First-principles data

bilayer of H-MoSTe (S-Mo-Te from the bottom) on MoSe2 in AbA AbA stacking, anion positions in capital letters, lowest plane first, strained to remove the lattice mismatch | optB86b-vdW (remark: not checked against measurements) | potential step ΔV (upper minus lower vacuum) 1385.7 mV
a-Si3N4 with 4.3 F/nm² and 4.3 NH/nm², inhibitor layer of butanethiol (bound by BuSH → C4H9S* + H*, opening a bond of the surface), lateral cell area: 1.16 nm² | ωB97M-V//r2SCAN+rVV10 (remark: r2SCAN+rVV10 missed its lab check on layers' densities and losses; one patch of a glass that a learned potential made; sensitive to the site; the slab has a lower form; this layer may not form) | saturation density of molecules, until sites are exhausted or further molecules bind over 1.1 eV more weakly than the first 1.7 molecules per nm²
isolated Ru adatom on Ta(110) whose top layer contains Ti at a fraction of 1/4 | PBEsol (remark: the added element's arrangement is assumed) | d(ad–Ta), shortest, most stable site 2.41 Å | adatom height at the lowest-energy site, relative to the outermost atom of the clean surface 1.66 Å | QTAIM (Bader) charge at the minimum-energy site -0.96 e | size of the adatom's Hirshfeld spin moment at its lowest-energy binding site 0.00 μ_B
BH3* + F* → BH2* + HF* on Mo(321) | r2SCAN+rVV10//rev-vdW-DF2 (remark: not checked against measurements) | ΔEr (each adsorbed species calculated separately) 1.63 eV
H-free amorphous silicon oxycarbide with 9 at.% C (Si42C10O64 model), reaction Si-C + HF → Si-F + H-C of one molecule with one Si-C bond, at a 1.89 Å scissile bond chosen as representative, where the attacked silicon has 2 O and 2 C ligands and the leaving carbon binds 4 Si, its other bonds at 84°, 103° and 112° to this one | rev-vdW-DF2 on r2SCAN+rVV10 geometries (remark: the same calculation in r2SCAN+rVV10 missed its lab check on reaction energies; the glass is a bond-switching model) | overall reaction energy from the free gas molecule and guest-free glass to the product (negative if downhill) -0.23 eV
midway position of the rigid shift by 1/6[11-2] across (111) in a random face-centred cubic Al0.833Ag0.167 alloy, no solute enrichment or depletion | RPBE on r2SCAN geometries (remark: not checked against measurements) | generalized stacking fault energy (GSFE) 144 mJ/m²
a-SiO2 with 4.1 OH/nm², etch step (*O)3Si(OH) + HF(g) + HF(g) → (*O)2SiF(OH) + *OH + HF(g) (HF breaking the Si-O back bond, with a second HF as the proton's relay), 1.45 nm² cell, Si site starting with 1.60, 1.63, 1.64 and 1.64 Å bonds to O | transition-state theory on rev-vdW-DF2//r2SCAN+rVV10 (remark: r2SCAN+rVV10 missed its lab check on barriers; one patch of a glass that a learned potential made; one site of one small amorphous model; the surface is metastable, as it has a lower form) | log10(k/s⁻¹) from the adsorbed state at 25 °C -3.2 | log10(k/s⁻¹) from the adsorbed state at 250 °C 3.3 | log10(k/s⁻¹) from the adsorbed state at 600 °C 6.6
gas-phase ion-pair formation e⁻ + InH2(NEtMe) → InH2⁻ + NEtMe⁺ (rearranged) + e⁻ | PBE0-D3(BJ)//ωB97X-D3(BJ) (remark: not checked against measurements) | thermochemical onset at 0 K 6.49 eV
indium nitride, Ga_In defect, neutral charge state, defect density 1×10²⁰ cm⁻³ | PBEsol (partly with r2SCAN force constants) + T-matrix and Boltzmann transport (remark: the same calculation in r2SCAN missed its lab check; the host's gap nearly or wholly closes in this functional) | average phonon-defect scattering rate at 0.5 THz due to force-constant changes only 0.0044 ns⁻¹ | average phonon-defect scattering rate at 1 THz due to force-constant changes only 0.072 ns⁻¹ | average phonon-defect scattering rate at 1.5 THz due to force-constant changes only 0.40 ns⁻¹ | average phonon-defect scattering rate at 2 THz due to force-constant changes only 1.5 ns⁻¹ | average phonon-defect scattering rate at 3 THz due to force-constant changes only 17 ns⁻¹ | average phonon-defect scattering rate at 4 THz due to force-constant changes only 14 ns⁻¹
*HCHO → *HCO + *H on CoSi2(111) (Si-terminated) | harmonic transition-state theory on r2SCAN+rVV10//rev-vdW-DF2 (remark: the same calculation in rev-vdW-DF2 missed its lab check on barriers) | log10 k_fwd (s⁻¹) at 200 °C 7.4 | log10 k_fwd (s⁻¹) at 300 °C 8.5 | log10 k_fwd (s⁻¹) at 400 °C 9.2 | log10 of the reverse reaction rate per site in s⁻¹ at unit coverages and 300 °C 6.0 | log10 of the reaction probability per gas-surface collision at 300 °C 0.0
Si dangling bond (backed by three N) with added O near the interface of SiO2 on Si3N4, 2.0 Å deep in a-Si3N4, measured from interface 1 | HISS (remark: one site in one model; the site was built around H, so may be tight; a lower structure may be missing; the defect moves or rebonds away from this site; not checked against measurements) | passivation energy with respect to molecular O2 for EF at midgap of amorphous Si3N4 (exothermic < 0) -4.03 eV | passivation energy by reaction with H2O and release of H2, negative if exothermic, Fermi level at midgap of amorphous Si3N4 -1.27 eV
gaseous TaHCl2, name: dichlorohydridotantalum | ωB97X-D3(BJ) | harmonic normal-mode frequency no. 1 of 6 counted from the lowest 80 1/cm | harmonic normal-mode frequency no. 2 of 6 counted from the lowest 167 1/cm | harmonic normal-mode frequency no. 3 of 6 counted from the lowest 394 1/cm | harmonic normal-mode frequency no. 4 of 6 counted from the lowest 395 1/cm | harmonic normal-mode frequency no. 5 of 6 counted from the lowest 522 1/cm | harmonic normal-mode frequency no. 6 of 6 counted from the lowest 1904 1/cm
a-InGaZnO4 obtained at a quenching rate of 270 K ps⁻¹, O atom (of a hydroxyl; neighbours Zn at 2.06 Å (which has 4 O), In at 2.11 Å (5 O), Zn at 2.26 Å (5 O); H at 0.978 Å; 0.98 Å from the defect) at interstitial H (charge +1; as a hydroxyl; nearest metals Zn at 2.2 Å, Ga at 2.4 Å, Zn at 2.6 Å, Zn at 2.7 Å and In at 2.7 Å) | HSE06 on r2SCAN geometries (remark: such values missed their lab check; a learned potential made the glass; the sign means little, as η is near 1) | NQCC C_Q for ¹⁷O -5.48 MHz | quadrupolar asymmetry parameter ηQ 0.94
Pca2₁ HfO2 with Sc on 3.12% and Nb on 3.12% of the cation sites, cell and ions relaxed to zero stress, single Hf30ScNbO64 SQS cell | LDA | mean static dielectric constant at fixed strain 21.6 | static relative permittivity εr along the long axis a at constant strain 19.5 | clamped static relative permittivity along b 23.9 | static relative permittivity εr along the polar c-axis at constant strain 21.4
reaction of H2O2 with Si(GeH3)3(SiH2OH) in water to give H2O and Si(GeH3)3(OSiH2OH), undissociated species, c = 1 mol/L, pure H2O as implicit solvent only | PBE0-D3(BJ)/SMD//B3LYP-D4 (remark: checked against only a few measurements) | ΔG of reaction (25 °C) -476.1 kJ/mol
dissociative electron capture by gaseous NbO(NH2)2 to give Nb(NH2)2 + O⁻ | CCSD(T)//ωB97X-D3(BJ) (remark: not checked against measurements; some of this molecule's thresholds have a large triples correction) | thermochemical onset at 0 K 6.59 eV
an isolated pair of neutral Br and Rh atoms, lowest electronic state found, relative to the separate atoms | scalar-relativistic MP2 (remark: not checked against measurements) | V(r = 1.6 Å) 6.958 eV | V(r = 1.8 Å) 0.294 eV | V(r = 2 Å) -2.181 eV | V(r = 2.2 Å) -3.079 eV
surface step MoO2Br2* + H* ⟶ MoO2Br* + HBr* on tetragonal MoSi2(112) terminated by Si | harmonic transition-state theory on optB88-vdW//rev-vdW-DF2 (remark: the same calculation in rev-vdW-DF2 missed its lab check on barriers; the surface itself rearranges) | log10 of the reverse reaction rate per site in s⁻¹ at unit coverages and 300 °C 8.6
4H-silicon carbide (P63mc, No. 186), vanadium substitutional on C, 4H, C k site, +3 charge state, off-center V, resembling a vacancy–interstitial pair | PBEsol (remark: from a small supercell, whose images affect the defect strongly) | smallest eigenvalue of the on-site force-constant matrix of V 25.4 eV/Å² | intermediate principal value of the onsite force-constant tensor Φii of the vanadium atom 30.4 eV/Å² | maximum principal value of the onsite force-constant tensor Φii of the vanadium atom 30.4 eV/Å²
CCHCHCCCO/Ir(211) | rev-vdW-DF2 | total net Bader charge summed over the adsorbate atoms -0.79 e | ΔΦ_ads at an area of 1.09 nm² per adsorbate -0.20 eV | highest unscaled harmonic adsorbate frequency ω_max 3061 1/cm
WCl5 on an a-HfO2 surface with an OH density of 6.7 nm⁻², adsorbed without dissociation, 0.84/nm² | rev-vdW-DF2//r2SCAN+rVV10 (remark: not checked against measurements; one small patch, and a learned potential made the glass; a bond of the surface opens) | electronic adsorption energy ΔE_ads, exothermic negative -2.54 eV
He–Ti pair (neutral atoms, isolated), lowest of the calculated electronic states | scalar-relativistic r2SCAN | ε_HOMO(R = 0.05 Å) -3.87 eV | ε_HOMO(R = 0.07 Å) -3.71 eV | ε_HOMO(R = 0.1 Å) -3.46 eV | ε_HOMO(R = 0.125 Å) -3.81 eV | ε_HOMO(R = 0.15 Å) -3.32 eV | ε_HOMO(R = 0.2 Å) -2.73 eV
gallium nitride, Ar_i defect | G₀W₀@r2SCAN + r2SCAN relaxation energies (remark: the carriers may be the host's own; a lower state may be missing; the host's gap may be too narrow; not converged with the cell's size; not checked against measurements) | E(+/0) - E_VBM 1.39 eV
O vacancy with 2 added H atoms near the amorphous Al2O3/amorphous InGaZnO4 interface, 2.4 Å deep in a-InGaZnO4, measured from interface 1 | r2SCAN (remark: one site in one model; the passivant doesn't stay bonded at the defect; this method missed its lab check) | O–H separation at charge state +4 0.998 Å | ν̃_harm(O-H), charge state +4 3103 1/cm | anharmonic ν̃(O–H) stretch, charge state +4 2730 1/cm | harmonic O-D bond-stretching wavenumber, charge state q = +4 2259 1/cm | anharmonic O-D stretch wavenumber at charge state +4 2066 1/cm
H2O/α-MoO3(010) (clean surface), adsorbed without dissociation, 0.77/nm² | r2SCAN+rVV10 | shortest H-bond length, O-H···O, measured from the adsorbate's H to the acceptor O 2.22 Å | largest adsorption-induced change in O-H bond length 0.002 Å
amorphous In-Ga-Zn-O (In:Ga:Zn = 2:1:2), O atom (bonded to 1 In and 2 Zn; to 1 In, 1 Ga and 2 Zn without the defect; 1.59 Å from the defect) at interstitial H (charge -1; as a hydroxyl; nearest metals Zn at 2.4 Å, In at 2.5 Å, Zn at 2.7 Å, Zn at 2.7 Å and In at 2.9 Å) | r2SCAN (remark: such values missed their lab check; a learned potential made the glass; metals trap two of the electrons, and in HSE06 such forms are almost never as stable as charge +1; includes a lasting rearrangement of the glass; the sign means little, as η is near 1) | NQCC C_Q for ¹⁷O 2.84 MHz | quadrupolar asymmetry parameter ηQ 0.94
tetragonal Ta2CrB2 (P4/mbm, No. 127), relaxed using the r2SCAN functional | LAK + Boltzmann transport with a constant mean free path (remark: the same calculation in r2SCAN missed its lab check) | single-band carrier concentration at 295 K from the absolute value of the mean RH 1.77 ×10²² cm⁻³ | Hall mobility per nanometre of carrier mean free path (T = 295 K) 1.21 cm²/Vs
Ru(0001) (clean), band of the symmetric Ru-C stretch of CH3 bonded to three Ru (mixed with the skeletal bend at Ru bonded to C and 9 Ru; one mode per cell) at the reacting site before the step Me* + H* → CH4 (earlier: CH4 dissociates at a bond to H), lateral cell size 1.0 nm² | rev-vdW-DF2 (remark: such values missed their lab check in r2SCAN+rVV10) | ν̃_harm 379 1/cm
reaction HfF4(g) + Si2H6(g) → Hf(SiH3)F3(g) + SiH3F(g) | CCSD(T)//ωB97X-D3(BJ) (remark: not checked against measurements) | enthalpy change of the reaction at 298 K 91.5 kJ/mol
amorphous In-Ga-Zn-O (In:Ga:Zn = 10:1:1), O atom (bonded to 2 In and 1 Ga; 2.34 Å from the defect) at an O vacancy holding two H (charge +2; as one H on metal and a hydroxyl; the missing O was bonded to 2 In, 1 Ga and 1 Zn; nearest metals In at 2.1 Å, Zn at 2.2 Å, In at 2.2 Å, Ga at 2.4 Å and Ga at 3.7 Å) | HSE06 on r2SCAN geometries (remark: such values missed their lab check; a learned potential made the glass) | NQCC C_Q for ¹⁷O 4.60 MHz
the gas-phase dissociation AlMe(acac)⁻ → Al(acac) + CH3⁻, acac: acetylacetonato | ωB97M-V//ωB97X-D3(BJ) (remark: not checked against measurements; a ground state's spin is unsure) | dissociation energy at 0 K 2.46 eV
rutile GeO2 (P42/mnm), N on O's site next to N on O's site, charge +2 | r2SCAN (remark: such values missed their lab check) | defect-induced change in the 1s binding energy of one oxygen atom 2.6 Å from the center of the defect (initial-state model, relative to the perfect crystal) 0.50 eV | defect-induced change in the 1s binding energy of one oxygen atom 2.7 Å from the center of the defect (initial-state model, relative to the perfect crystal) 0.38 eV | defect-induced change in the 2p binding energy of one germanium atom 2.9 Å from the center of the defect (initial-state model, relative to the perfect crystal) 0.90 eV | initial-state O 1s core-level shift (CLS, binding-energy scale) from the perfect lattice for one atom in the shell 3.2 Å from the defect center, ranked 3rd of the shell's 3 site classes by decreasing value 0.94 eV | initial-state O 1s core-level binding energy shift relative to the pristine crystal for an atom 3.2 Å from the defect center (2nd highest value among 3 inequivalent site types at that distance) 1.16 eV | O 1s binding energy shift from the defect-free crystal in the initial-state approximation, for one atom 3.2 Å from the defect centre (highest value of 3 site types at this distance) 1.39 eV